{"formula": "Be3Cd3SeTe5", "sg": "P3m1", "case": "on the lattice of Be3Zn3SeTe5", "xc": "DFT-HSE06", "theoretical minimum direct band gap [eV]": 1.750, "directional harmonic mean hole mass ⟨1/mh*⟩⁻¹ [m0]": 0.413}
{"formula": "Nb₂PdSe₆", "case": "2D slab, lattice fixed to that of PdNb₂S₆", "xc": "rev-vdW-DF2", "work function [eV]": 5.13}
{"formula": "rock-salt TbTe", "case": "(110)-plane biaxial strain: -2%", "xc": "DFT-HSE06", "theoretical Eg [eV]": 0.00}
{"formula": "CdCN2", "sg": "R-3m", "case": "-1.6% biaxial strain in the (0001) plane", "xc": "vdW-DF3-opt1", "theoretical Eg [eV]": 2.13}
{"formula": "HgCo₂RhSc₄", "sg": "No. 166", "case": "(0001)-plane biaxial strain: -2.4%", "xc": "DFT-r2SCAN", "magnetization M [Bohr magnetons per atom]": 0.24}
{"formula": "MoCuSe₄", "sg": "No. 1", "case": "P1 site ordering, fraction of unlike pairs = 50%", "xc": "DFT-HSE06", "remark": "doubtful: it includes the strain energy of another functional's geometry", "relative energy vs. the P-1 ordering with 0% heteroatomic pairs [meV per atom]": 28.62}
{"formula": "CoRhSr₂Si₂", "sg": "No. 115", "xc": "DFT-HSE06", "remark": "doubtful: it includes the strain energy of another functional's geometry", "formation energy from the elements [eV/atom]": -0.59}
{"formula": "Li2MgF4", "sg": "Cmmm", "xc": "DFT-r2SCAN", "remark": "doubtful", "directional harmonic mean hole mass ⟨1/mh*⟩⁻¹ [m0]": 3.320}
{"formula": "Al₈Ru₂Ni₃Rh₃", "sg": "No. 123", "case": "P4/mmm site ordering, fraction of unlike pairs = 83%", "xc": "DFT-PBEsol", "volume per atom [Å³/atom]": 12.7}
{"formula": "Pb₂Fe₂Ca₂C", "sg": "No. 12", "xc": "DFT-PBEsol", "D_calc [g/cm³]": 7.419, "average distance from each atom to its closest neighbor [Å]": 2.246, "a [Å]": 11.26, "length of lattice vector b [Å]": 4.160, "unit-cell edge length c [Å]": 7.396, "lattice parameter β (conventional cell) [deg]": 127.0}
{"formula": "C19Cr2Fe3O19Sb2", "sg": "P-1", "case": "-1% uniaxial strain along [010]", "xc": "DFT-r2SCAN", "remark": "doubtful", "directional harmonic mean hole mass ⟨1/mh*⟩⁻¹ [m0]": 4.095}
{"formula": "Hg2Zn3STe4", "sg": "R3m", "xc": "PET-MAD-S 1.6 (machine-learned potential)", "lowest zone-centre optic mode frequency (negative when imaginary) [1/cm]": 18.85}
{"formula": "Bi₂Hf₆As", "sg": "No. 189", "xc": "DFT-HSE06", "DOS near EF (about ±0.2 eV) [states/eV per atom]": 0.474}
{"formula": "CdPb₆STe₆", "sg": "No. 160", "xc": "MS2", "theoretical Eg [eV]": 0.62}
{"formula": "ZnAuPtNi", "sg": "No. 123", "case": "ferromagnetic order", "xc": "DFT-r2SCAN", "DOS near EF (about ±0.4 eV) [states/eV per atom]": 0.679, "electron spin polarization in an energy window around EF [%]": -49.37, "largest local magnetic moment (spin contribution) [μB]": 0.584}
{"formula": "BiRu₂O₆", "sg": "No. 162", "case": "(0001)-plane biaxial strain: +2%", "xc": "OFR2", "power reflection coefficient at 589 nm [%]": 22.43, "optical constant n at 589 nm": 2.553, "extinction coefficient at 589 nm": 0.735, "optical constant n at 193 nm": 2.027, "extinction coefficient at 193 nm": 1.583}